At the r2SCAN-D4//ωB97X-D3(BJ) level, the gas-phase ion-pair formation e⁻ + CoCp(NMe3) → CoCp⁻ + NMe3⁺ + e⁻ (remark: not checked against measurements; a structure keeps a stray imaginary mode) shows a thermodynamic energy threshold E_thr at 0 K of 8.05 eV.

At the DD-r2SCAN level, a complex of a vacant O site and a Ba substitutional on Hf (VO–BaHf) in monoclinic HfO₂ [P2₁/c] (oxygen site having 3 hafnium neighbours, mean distance 2.08 Å, excess of spin-up over spin-down worth 0 μB at charge 0 and 1 μB at charge -1) shows a (-1/0) CTL above the VBM of 5.13 eV and a (-1/0) CTL below the CBM of 1.45 eV.

According to LAK on r2SCAN geometries, an O atom (bonded to 2 In and 2 Ga; 2.89 Å from the defect) at interstitial H (charge +1; as a hydroxyl; nearest metals Ga at 2.4 Å, Ga at 2.5 Å, In at 2.7 Å, Ga at 2.9 Å and Ga at 3.0 Å) in amorphous oxide with a metal composition of In:Ga:Zn = 2:3:1 (remark: such values missed their lab check; a learned potential made the glass) has a ¹⁷O QCC (C_Q) of 3.00 MHz.

According to r2SCAN on HSE06 geometries, a complex of a Hf substitutional on Si and an Al substitutional on Si (HfSi–AlSi) in β-Si₃N₄ (charge 0, spin 1/2, about Cs symmetry, nucleus: Si with 4 N at 1.69 to 1.76 Å, 3.63 Å from the atom with the most spin, mean of 2 alike) (remark: the isotropic part lacks core polarization) has an isotropic hyperfine constant a(²⁹Si) of 4.55 MHz and a silicon-29 dipolar hyperfine coupling constant (A∥ − A_iso)/2 of -0.28 MHz.

At the LAK on r2SCAN geometries level, an O atom (bonded to 1 Ga and 3 Zn; 3.51 Å from the defect) at interstitial H (charge -1; as H on metal; nearest metals Zn at 1.8 Å, Ga at 1.8 Å, Zn at 2.2 Å, Zn at 2.5 Å and Zn at 2.7 Å) in amorphous oxide with a metal composition of In:Ga:Zn = 1:1:4 (remark: such values missed their lab check; a learned potential made the glass; usually not the lowest form at this charge) shows a ¹⁷O QCC (C_Q) of 2.49 MHz.

According to ωB97M-V/SMD//B3LYP-D4, the aqueous cleavage of the Ge-Si bond of Ge(SiH3)(OH)2-SiH3 (a cluster model of SiGe) by HF (6 further explicit waters, etchant at 1 mol/L, associative path) (remark: this method missed its lab check) has a ΔE_elec of the product complex vs. separated reactants of -75.9 kJ/mol.

According to one-shot HSE06 on r2SCAN+rVV10 orbitals and geometries, an unsupported (2̄01) nanosheet of 6 cation layers taken from the θ polymorph of Al₂O₃ (C2/m) (4 H₂O adsorbed per side per 41 Å², (2×1) surface unit cell, indices of the 11.8 × 2.9 × 5.6 Å bulk cell) (remark: the same calculation in r2SCAN+rVV10 missed its lab check) has a γ_surf (mean of both faces, relative to the crystal and free H2O at 0 K) of -0.73 J m-2 and a ΔE_ads per H₂O vs. the bare slab (exothermic if negative) of -1.273 eV.

At the r2SCAN+rVV10//rev-vdW-DF2 level, the reaction MoH2Cp2* → MoHCp2* + H* on Mo(110) precovered with 4.6 NH per nm² (1.75 nm² surface supercell) (remark: the same calculation in rev-vdW-DF2 missed its lab check on clean surfaces' barriers) shows an ETS(covered) − ETS(clean), both relative to the gas phase of 0.72 eV.